formula; case; theory; remark; result
hydroxylated (-111) surface of monoclinic HfO2 with 2.3 terminal and 2.3 bridging OH groups per nm²; "surface Hf atom (bonded to 6 O, and to O of the adsorbate; 1.5 Å below the adsorbate-free surface's top heavy atom) beside the adsorbed product of the step O-MoCl4* + H2O → O-MoCl3(OH)* + HCl (earlier: MoCl5 binds at O-H and loses Cl as HCl), coverage 0.76 × 10¹⁴ cm⁻²"; PBEsol ΔSCF on r2SCAN+rVV10 geometries; "its lab check passed, but had no case like this; the product may have lower forms; less sure for a transition metal in a compound"; Hf 4f7/2 CLS relative to the substrate component 0.28 eV
unpassivated diamond (100) 2×1 with symmetric dimers; Hf atom (bonded to 4 Cl, and to C of the surface) of intact adsorbed HfCl4, coverage 0.99 × 10¹⁴ cm⁻²; HSE06 ΔSCF on r2SCAN+rVV10 geometries; "not checked against measurements; a lower magnetic state wasn't used; less sure, as electrons probably drifted into a level that the hole pulls down; less sure for a transition metal in a compound"; Hf 4f7/2 core-level shift with respect to Hf bound to 4 Cl atoms in gaseous HfCl4 -1.72 eV